WO3 [P-421m], Ir substituting for W, 1 in 8
functional: r2SCAN
remark: doubtful
maximum atom-resolved spin moment: 1.014 Bohr magnetons